{"compound": "scandium hafnium chromium arsenide (ScHfCr3As5)", "space_group": "R3m, #160", "method": "r2SCAN", "remark": "the magnetic order is undecided", "largest atomic magnetic moment [μB]": 2.97, "magnetic polarization J [T]": 0.21, "abs((N_↑ − N_↓)/(N_↑ + N_↓)) at EF [%]": 32, "min(E_non-FM) − EFM [meV per magnetic atom]": -57}
{"compound": "sodium copper oxide (NaCuO2)", "space_group": "Fd-3m, #227", "method": "HSE06", "largest atomic magnetic moment [μB]": 1.05, "magnetic polarization J [T]": 0.59, "min(E_non-FM) − EFM [meV per magnetic atom]": 29}
{"compound": "cobalt carbide (Co3C2)", "space_group": "P4/mbm, #127", "method": "r2SCAN", "largest atomic magnetic moment [μB]": 1.88, "magnetic polarization J [T]": 1.33, "abs((N_↑ − N_↓)/(N_↑ + N_↓)) at EF [%]": 84, "min(E_non-FM) − EFM [meV per magnetic atom]": 38}
{"compound": "nickel chromium oxide (Ni2CrO5)", "space_group": "I4_1/amd, #141", "method": "HSE06", "largest atomic magnetic moment [μB]": 1.66, "magnetic polarization J [T]": 0.00, "min(E_non-FM) − EFM [meV per magnetic atom]": -20}
{"compound": "Ge2MoO6", "space_group": "I4_1md, #109", "method": "r2SCAN+U", "largest atomic magnetic moment [μB]": 1.08, "magnetic polarization J [T]": 0.00}
{"compound": "potassium manganese hydride (KMn2H5)", "space_group": "Cmmm, #65", "method": "r2SCAN", "largest atomic magnetic moment [μB]": 3.56, "magnetic polarization J [T]": 0.00, "min(E_non-FM) − EFM [meV per magnetic atom]": -128}
{"compound": "strontium copper oxide (SrCuO2)", "space_group": "P6/mmm, #191", "method": "r2SCAN", "remark": "the magnetic order is undecided", "largest atomic magnetic moment [μB]": 0.50, "magnetic polarization J [T]": 0.06, "abs((N_↑ − N_↓)/(N_↑ + N_↓)) at EF [%]": 53, "min(E_non-FM) − EFM [meV per magnetic atom]": -28}
{"compound": "Zn3CoTe5", "space_group": "P63/mmc", "method": "r2SCAN+rVV10", "remark": "the magnetic order is undecided", "largest atomic magnetic moment [μB]": 1.32, "magnetic polarization J [T]": 0.07, "abs((N_↑ − N_↓)/(N_↑ + N_↓)) at EF [%]": 4, "min(E_non-FM) − EFM [meV per magnetic atom]": 0.0}
{"compound": "Ti2NiAl3", "space_group": "P63/mmc", "method": "r2SCAN", "largest atomic magnetic moment [μB]": 0.91, "magnetic polarization J [T]": 0.33, "abs((N_↑ − N_↓)/(N_↑ + N_↓)) at EF [%]": 31, "min(E_non-FM) − EFM [meV per magnetic atom]": 23.6}
{"compound": "Na2MgMn2P2F2", "space_group": "Cmce", "method": "r2SCAN", "largest atomic magnetic moment [μB]": 3.69, "magnetic polarization J [T]": 0.00, "min(E_non-FM) − EFM [meV per magnetic atom]": -582}
{"compound": "Co2TiIn", "space_group": "Fm-3m", "method": "r2SCAN", "largest atomic magnetic moment [μB]": 1.38, "magnetic polarization J [T]": 0.00, "abs((N_↑ − N_↓)/(N_↑ + N_↓)) at EF [%]": 0.00, "min(E_non-FM) − EFM [meV per magnetic atom]": -70}
{"compound": "magnesium manganese nitride (Mg3Mn2N4)", "space_group": "C2/m, #12", "method": "r2SCAN", "largest atomic magnetic moment [μB]": 2.95, "magnetic polarization J [T]": 0.03, "abs((N_↑ − N_↓)/(N_↑ + N_↓)) at EF [%]": 29, "min(E_non-FM) − EFM [meV per magnetic atom]": -155}
{"compound": "manganese rhodium sulfide (Mn2Rh2S5)", "space_group": "P3m1, #156", "method": "r2SCAN+rVV10", "largest atomic magnetic moment [μB]": 4.15, "magnetic polarization J [T]": 0.00, "min(E_non-FM) − EFM [meV per magnetic atom]": -136}
{"compound": "LaNdAcMnPO3Te", "space_group": "P4/nmm, #129", "method": "HSE06", "remark": "4f moments left out", "largest atomic magnetic moment [μB]": 4.12, "magnetic polarization J [T]": 0.00, "min(E_non-FM) − EFM [meV per magnetic atom]": -415}
{"compound": "yttrium tin vanadium sulfide (YSnVS5)", "space_group": "P2_1, #4", "method": "r2SCAN+rVV10", "largest atomic magnetic moment [μB]": 1.70, "magnetic polarization J [T]": 0.00, "min(E_non-FM) − EFM [meV per magnetic atom]": -7}
{"compound": "scandium chromium arsenide (ScCr2As2)", "space_group": "P4/nmm, #129", "method": "r2SCAN+rVV10", "remark": "the magnetic order is undecided", "largest atomic magnetic moment [μB]": 3.38, "magnetic polarization J [T]": 0.00, "abs((N_↑ − N_↓)/(N_↑ + N_↓)) at EF [%]": 0.00}
{"compound": "bismuth iron oxide (Bi2FeO5)", "space_group": "Pmc2_1, #26", "method": "r2SCAN+U", "remark": "the magnetic order is undecided", "largest atomic magnetic moment [μB]": 3.56, "magnetic polarization J [T]": 0.22, "abs((N_↑ − N_↓)/(N_↑ + N_↓)) at EF [%]": 37, "min(E_non-FM) − EFM [meV per magnetic atom]": -2}
{"compound": "GeIrF8", "space_group": "Cc, #9", "method": "r2SCAN+rVV10", "remark": "the magnetic order is undecided", "largest atomic magnetic moment [μB]": 0.45, "magnetic polarization J [T]": 0.00, "min(E_non-FM) − EFM [meV per magnetic atom]": -1}
{"compound": "zirconium titanium silicide (ZrTi2Si)", "space_group": "P4_2/n, #86", "method": "r2SCAN", "largest atomic magnetic moment [μB]": 0.73, "magnetic polarization J [T]": 0.00, "abs((N_↑ − N_↓)/(N_↑ + N_↓)) at EF [%]": 0.00, "min(E_non-FM) − EFM [meV per magnetic atom]": -30}
{"compound": "lithium gadolinium hafnium oxide (LiGdHfO4)", "space_group": "P4_122, #91", "method": "r2SCAN", "largest atomic magnetic moment [μB]": 6.84, "magnetic polarization J [T]": 0.00, "min(E_non-FM) − EFM [meV per magnetic atom]": -2}
{"compound": "copper magnesium oxide (Cu2Mg2O3)", "space_group": "P-4m2, #115", "method": "r2SCAN", "largest atomic magnetic moment [μB]": 0.58, "magnetic polarization J [T]": 0.02, "abs((N_↑ − N_↓)/(N_↑ + N_↓)) at EF [%]": 29, "min(E_non-FM) − EFM [meV per magnetic atom]": -29}
{"compound": "SrBiCoSbO6", "space_group": "R3, #146", "method": "r2SCAN+U", "largest atomic magnetic moment [μB]": 2.62, "magnetic polarization J [T]": 0.00, "min(E_non-FM) − EFM [meV per magnetic atom]": -1}
{"compound": "cobalt boride (Co3B2)", "space_group": "Pmmn, #59", "method": "r2SCAN", "largest atomic magnetic moment [μB]": 2.09, "abs((N_↑ − N_↓)/(N_↑ + N_↓)) at EF [%]": 28}
{"compound": "nickel molybdenum oxide (Ni2MoO5)", "space_group": "P-1, #2", "method": "r2SCAN+U", "remark": "the magnetic order is undecided", "largest atomic magnetic moment [μB]": 1.66, "magnetic polarization J [T]": 0.25, "min(E_non-FM) − EFM [meV per magnetic atom]": -6}